First-principles data

Formula & Method & Work of separation [J/m²] & Shortest distance across [Å] & Interface dipole [eV] \\
\hline
strontium pyrotantalate (010) [Cmcm]/InGaP$_{2}$ (100) [P-4m2] [zincblende (110)] interface & r2SCAN+rVV10 & 0.902 & 2.32 & -1.26 \\